Computed values

Formula  Symmetry  System  Method  Remark  Result
AlNi4Zr5  P4/m  r2SCAN structure  r2SCAN with spin–orbit coupling  -  resistivity–mean free path product for transport along a, constant-λ approximation 26.9 ×10⁻¹⁶ Ω m²; ρ₀λ product along c (constant mean free path approximation) 13.7 ×10⁻¹⁶ Ω m²; ρ·λ (constant-MFP model, with ρ taken as 3/Tr σ) 20.3 ×10⁻¹⁶ Ω m²
gas-phase dissociative ionization e⁻ + InMe(OH) → In(OH) + CH3⁺ + 2 e⁻  -  -  B2GP-PLYP-D3(BJ)//ωB97X-D3(BJ)  not checked against measurements  Eth (thermochemical, 0 K) 10.32 eV
iridium oxide (IrO2)  P42/mnm  F_i migration, in the fastest direction, along [001]  r2SCAN+rVV10 + harmonic transition-state theory on rescaled r2SCAN geometries and vibrations  not checked against measurements; most of the impurity would be trapped at vacancies, so a measured diffusivity would be lower  log10 of the diffusion coefficient in m²/s at 100 °C -11.0; log10 of the diffusion coefficient in m²/s at 400 °C -8.9; log10 of the diffusion coefficient in m²/s at 800 °C -7.8; diffusion Ea (local Arrhenius slope, 400 °C) 0.36 eV; base-10 logarithm of the Arrhenius prefactor for diffusion in m²/s at 400 °C -6.2
low-density non-crystalline InGaZnO4 (mass density 4.75 g/cm³)  -  In atom (bonded to 5 O; 3.75 Å from the defect) at an O vacancy (charge 0; the missing O was bonded to 2 Ga and 1 Zn; nearest metals Ga at 2.1 Å, Ga at 2.4 Å, Zn at 2.6 Å, In at 3.6 Å and In at 3.6 Å)  HSE06 on r2SCAN geometries  such values missed their lab check, which had only other elements; a learned potential made the glass  QCC C_Q for In-115 298 MHz
gas-phase protolysis TiCpCl3 + HCOOH → Ti(HCOO)CpCl2 + HCl  -  -  ωB97M-V//ωB97X-D3(BJ)  this method missed its lab check on transition metals' reaction enthalpies  heat of reaction ΔH at 298 K 16.5 kJ mol⁻¹; reaction free energy ΔG at 100 °C and 1 bar 29.3 kJ mol⁻¹; reaction free energy ΔG at 200 °C and 1 bar 33.0 kJ mol⁻¹; reaction free energy ΔG at 300 °C and 1 bar 36.5 kJ mol⁻¹; reaction free energy ΔG at 400 °C and 1 bar 40.1 kJ mol⁻¹
gas-phase dissociative ionization e⁻ + CoCp(C2H4) → CoCp⁺ + C2H4 + 2 e⁻  -  -  PBE0-D3(BJ)//ωB97X-D3(BJ)  not checked against measurements  Eth (thermochemical, 0 K) 8.53 eV
an O vacancy near the interface of HfO2/SiO2 on Si(001)  -  0.1 Å into the amorphous SiO2 from interface 1, the upper (001) face of Si against SiO2, at a site bonded to 2 Si  HSE06  one site in one model; shallow levels aren't counted  stable charge q for EV ≤ EF ≤ EC of Si 0.00 e
OH-terminated amorphous HfO2 (6.7 OH nm⁻²)  -  reaction O-H* + Hf(NMe2)4 → O-Hf(NMe2)3* + HNMe2 (Hf(NMe2)4 = tetrakis(dimethylamido)hafnium) at a full inhibitor layer of pivalic acid (bound by tBuCOOH + OH* → C5H9O2* + H2O; 3.3 per nm²), 1.19 nm² cell, gas at 10 Pa  transition-state theory on r2SCAN+rVV10  not checked against measurements; a surface atom is drawn up, over an unknown barrier; an unconfirmed saddle; one patch of a glass that a learned potential made; with estimated vibrations  Arrhenius activation energy at 250 °C, relative to the adsorbed state 2.51 eV; log10 A (s⁻¹), reaction from the adsorbed state, 250 °C 9.9; lg(k/s⁻¹) for the reaction starting from the adsorbed state, 250 °C -14.3; lg(k_rev/s⁻¹), T = 250 °C 7.2; log10 of the reactive uptake coefficient at 250 °C -28.4
B4 zinc oxide  -  O vacancy (V_O), charge +1, spin 1/2, about C3v symmetry, nucleus: Zn with 4 O at 1.96 to 2.01 Å, 5.26 Å from the atom with the most spin, mean of 3 alike  PBEsol on HSE06 geometries  this charge is never the stable one; the isotropic part lacks core polarization  isotropic part of the zinc-67 hyperfine coupling 3.14 MHz; axial component (A∥ − A_iso)/2 of the ⁶⁷Zn hyperfine tensor 0.33 MHz
gas-phase reaction Sn(OiPr)4 + NH3 → Sn(NH2)(OiPr)3 + iPrOH  -  -  PBE0-D3(BJ)  not checked against measurements; the saddle lies below the separated products; the barrier from the reactants' complex may be much higher  apparent enthalpy barrier of the single step at 298 K, relative to infinitely separated reactants 6.4 kJ mol⁻¹; entropy of activation at 298 K and 1 bar (elementary step, from separated reactants) -149 J/(mol K)
Si-terminated hexagonal MoSi2(10-11) covered with atomic fluorine  -  1.07 nm² cell  r2SCAN+rVV10//rev-vdW-DF2  not checked against measurements; the surface itself rearranges; at best metastable in rev-vdW-DF2; may be far too high, as forms that rebuild the surface were set aside  mean reaction energy per adsorbate for forming the adlayer from F2(g), at 15.0 nm⁻² -4.19 eV; mean reaction energy per adsorbate for forming the adlayer from F2(g), at 16.9 nm⁻² -4.13 eV; mean reaction energy per adsorbate for forming the adlayer from F2(g), at 19.7 nm⁻² -4.06 eV
Ga3Ni2  P-3m1  -  PBEsol  not checked against measurements  squared Drude plasma frequency (ħω_p)² along a 34.7 eV²; squared Drude plasma frequency (ħω_p)² along c 21.0 eV²
gaseous Ge(O)H2  -  name: dihydridooxogermanium  binary-encounter-Bethe (BEB) theory on Hartree-Fock orbitals with an ωB97M-V threshold  not checked against measurements  electron-impact ionisation rate coefficient for Maxwellian electrons at kT = 2 eV 1.9e-16 m³/s; electron-impact ionisation rate coefficient for Maxwellian electrons at kT = 3 eV 1.5e-15 m³/s; electron-impact ionisation rate coefficient for Maxwellian electrons at kT = 5 eV 9e-15 m³/s; electron-impact ionisation rate coefficient for Maxwellian electrons at kT = 10 eV 4.4e-14 m³/s
gas-phase reaction Cu(P(CH3)3)Cp → CuCp + P(CH3)3  -  -  rev-vdW-DF2//PBE0-D3(BJ)  not checked against measurements  ΔH_rxn at 298 K 232.7 kJ mol⁻¹
gaseous cyclo[CH(SiI3)CHCHCHCH]  -  10 Pa in 100 Pa of N2  unimolecular rate theory on ωB97M(2)//PBE0-D3(BJ)  the same calculation in ωB97M-V missed its lab check on main-group rates; faster routes may be missing  log10 of the upper-bound overall first-order rate of one-step unimolecular decomposition in s⁻¹ at 100 °C -21.0; log10 of the upper-bound overall first-order rate of one-step unimolecular decomposition in s⁻¹ at 200 °C -12.3; log10 of the upper-bound overall first-order rate of one-step unimolecular decomposition in s⁻¹ at 300 °C -6.6; log10 of the upper-bound overall first-order rate of one-step unimolecular decomposition in s⁻¹ at 400 °C -2.6; temperature for an upper-limit total one-step unimolecular decomposition rate of 0.01 s⁻¹ 420 °C
H/Ru(0001) (1 ML, fcc hollow)  -  surface Ru atom (bonded to 2 H and 9 Ru; level with the adsorbate-free surface's top heavy atom; one of 3 alike) beside reacted CH3 (turned into CH4 (with H from the slab, with no bond to the surface)), coverage 0.99 per nm²  PBEsol ΔSCF on r2SCAN+rVV10 geometries  other products may be lower  Ru 3d5/2 binding energy (referenced to the Fermi level, calibrated to one measured line) 279.74 eV; Ru 3d5/2 CLS relative to the substrate component -0.25 eV
iodine (I)  Immm  r2SCAN structure, axes a < b < c  PBEsol  without dispersion, so weakly bound layers or chains may lie too far apart; the lattice has imaginary phonons at 295 K in one or more functionals  ballistic conductance per unit area across the (111) plane 0.619 ×10¹⁵ S/m²
the gas-phase reaction CH3Br → CH2Br + H  -  -  r2SCAN-D4//PBE0-D3(BJ)  -  bond dissociation enthalpy, ΔH_298 399.3 kJ mol⁻¹
diamond cubic silicon  Fd-3m  Sn-vacancy complex (V_Si–Sn_Si), charge -1, spin 1/2, about C2h symmetry, nucleus: Si with 4 Si at 2.36 to 2.39 Å, 3.93 Å from the atom with the most spin, mean of 4 alike  DD-PBE0 on HSE06 geometries  sensitive to the k-mesh; the isotropic part lacks core polarization  ²⁹Si isotropic hyperfine coupling constant -7.48 MHz; axial component b of the ²⁹Si hyperfine tensor (A∥ = a + 2b) -1.54 MHz
an O vacancy with added 2 H near the interface of amorphous Al2O3 on amorphous In3GaZn2O8  -  0.4 Å into the amorphous In3GaZn2O8 from interface 1  r2SCAN  one site in one model; a lower structure may be missing; not checked against measurements  binding energy against dissociation into 2 free H atoms (positive = bound), with charge +2 conserved 5.08 eV
thermal ALD of Ir on Ir(111) using sequential pulses of CpIr(C2H4)2, O2 and NH3  -  doses: 10 Pa for 2 s then 100 Pa for 10 s then 100 Pa for 10 s, with 5 s purges  a mean-field microkinetic model on RPBE//rev-vdW-DF2 (worse than guessing on published processes)  this model missed its lab check; the model has no sink for the precursor's carbon, so any that stays limits growth; etching; that may be false, as this functional puts deposition too far uphill; etching may be this functional's error  net per-cycle Ir growth at 100 °C -40 atoms/nm²; net per-cycle Ir growth at 200 °C -620 atoms/nm²; net per-cycle Ir growth at 300 °C -4000 atoms/nm²; net per-cycle Ir growth at 400 °C -41000 atoms/nm²
hydroxylated m-ZrO2(-111), bridging OH coverage 4.5 nm⁻²  -  reaction O-[C5H13O2Si]* + Hf(NMe2)4 → O-Hf(NMe2)3* + [C5H13O2Si]NMe2* (Hf(NMe2)4 = tetrakis(dimethylamido)hafnium) at a full inhibitor layer of trimethoxy(propyl)silane (bound by Si(nPr)(OMe)3 + H* → SiC5H13O2* + CH4O; 2.3 per nm²), less one molecule per cell,, 1.33 nm² cell, gas at 10 Pa  transition-state theory on optB88-vdW//r2SCAN+rVV10  not checked against measurements; from a constrained structure, not a true saddle; the true top may be higher; with estimated vibrations  lg(k/s⁻¹) for the reaction starting from the adsorbed state, 250 °C -10.7
gas-phase reaction Rh(EtCp)(cod) → Rh(cod) + EtCp  -  cod: 1,5-cyclooctadiene  CCSD(T)//PBE0-D3(BJ)  not checked against measurements  ΔH_rxn at 298 K 417.2 kJ mol⁻¹
polar o-ZrO2 co-doped on the cation sublattice with Ge (3.12%) and Ti (3.12%)  -  stress-free, one quasi-random Zr30GeTiO64 cell, single domain, axis 1 the long one and 3 along the polarization as counted from fluorite  PBEsol  not checked against measurements  piezoelectric modulus e33 -1.93 C/m²; piezoelectric modulus e31 -2.52 C/m²; piezoelectric modulus e32 -2.26 C/m²; piezoelectric modulus e15 -0.46 C/m²; piezoelectric modulus e24 0.90 C/m²